## Hf₂Ru₉Sc (R3̄m)
OFR2 results
remark: doubtful: it includes the strain energy of another functional's geometry
formation energy: -0.14 eV/atom

## Al5PtPd2 (I4/mmm)
PET-OMat-S (machine-learned potential) results
formation energy: -0.67 eV/atom

## Bi₃IO₄ (P4/mmm)
LAK results
formation energy: -1.34 eV/atom

## BiIn₄ (P3̄m1)
RPA@r2SCAN results
remark: doubtful: it includes the strain energy of another functional's geometry
formation energy: 0.03 eV/atom

## C₈H₁₈N₂O₄ (C2/m)
HSE06+D3(BJ) results
remark: doubtful: it includes the strain energy of another functional's geometry
formation energy: -0.46 eV/atom

## Al₂LaSiZn (I4mm)
RPA@r2SCAN results
formation energy: -0.43 eV/atom

## C₂Nb₄PSi (P6̄m2)
DFT-r2SCAN results
formation energy: -0.78 eV/atom

## MoS₄Se₄Sn₃ (Pm)
r2SCAN+rVV10 results
formation energy: -0.48 eV/atom

## KCuS (Cmcm)
r2SCAN+D4 results
remark: doubtful: it includes the strain energy of another functional's geometry
formation energy: -0.85 eV/atom

## Ag₉Al₅Ga (R3)
BLYP results
remark: doubtful: it includes the strain energy of another functional's geometry
formation energy: -0.02 eV/atom

## Co3Cu5 (P4/mmm)
DFT (LDA) results
formation energy: 0.15 eV/atom

## ReMn2Ga (Fm-3m)
vdW-DF-cx results
formation energy: -0.05 eV/atom